Simulation summary

Task: estimate the HSE06-D3(BJ)//r2SCAN+rVV10 result for the reaction O-H* + AlMe2Cl → O-AlMe2* + HCl (first ligand exchange) on α-cristobalite SiO2(101) surface with 4.9 single silanol groups/nm² (1.63 nm² supercell) (remark: r2SCAN+rVV10 missed its lab check on barriers).
Answer: Ea (largest rise from a local minimum to a saddle point) 0.69 eV, E(TS) − E(separated reactants) -0.78 eV, reverse barrier from an intermediate 0.57 eV and overall barrier Eb (biggest climb from any state to a downstream state, up to and including desorption) 0.72 eV